Simulation summary

monoclinic V2Nb2C3 in C2/m was studied in r²SCAN, where its mean distance from the V site to its 5 nearest neighbours equals 2.089 Å.